- Rh3Te2 (Cmcm): the bands' velocities (r2SCAN, with PBEsol's spin-orbit correction) r2SCAN plasma frequency 3.54 eV